Computed values

compound & system & functional & remark & result \\
\hline
a-TiO2 (4.1 OH/nm²) & reaction MoO2(acac)2 → MoO2(acac)* + acac* (MoO2(acac)2 = bis(acetylacetonato)dioxomolybdenum), supercell area of 1.46 nm² & ωB97M-V//r2SCAN+rVV10 & r2SCAN+rVV10 missed its lab check on barriers; a higher saddle may lie on the way; a lower, reacted state exists; an unconfirmed saddle; one patch of a glass that a learned potential made & activation barrier (from the adsorbed state) 0.76 eV \\
amorphous SiO2 with 4.1 OH per nm² & reaction OH* + Hacac → acac* + H2O (Hacac = acetylacetone (enol)), 1.45 nm² cell & ωB97M-V//r2SCAN+rVV10 & r2SCAN+rVV10 missed its lab check on barriers; a higher saddle may lie on the way; one patch of a glass that a learned potential made; the slab has a lower form & activation barrier (from the adsorbed state) 1.43 eV; transition-state energy (relative to the separated reactants) 0.28 eV \\
Si(100)(2×1) saturated with one OH/H pair per dimer (all OH on one side of the row) & reaction Si-H* + MoO2Cl2 → Si-(MoO2Cl2·H)*, supercell area of 1.18 nm² & optB88-vdW//r2SCAN+rVV10 & r2SCAN+rVV10 missed its lab check on barriers & activation barrier (from the adsorbed state) 1.03 eV; transition-state energy (relative to the separated reactants) 0.05 eV \\
amorphous Si3N4 with 4.3 NH2 and 4.3 NH per nm² & reaction N-H* + AsH3 → N-AsH2* + H2, 1.16 nm² cell & optB88-vdW//r2SCAN+rVV10 & r2SCAN+rVV10 missed its lab check on barriers; its edge-sharing tetrahedra may be unusually reactive; one patch of a glass that a learned potential made; the saddle covers only part of the step; the slab has a lower form & activation barrier (from the adsorbed state) 2.20 eV; transition-state energy (relative to the separated reactants) 1.80 eV \\